Computed values

r2SCAN+SOC run on TaMo7Ga4C4 (Aem2), far pair finished: density of states within about 0.4 eV of the Fermi level = 0.547 states/eV per atom
r2SCAN+rVV10 run on Y8Ge5S (I-4), neutral V_{Y} (3-fold site), supercell of 28 atoms finished: density of states within about 0.4 eV of the Fermi level = 0.444 states/eV per atom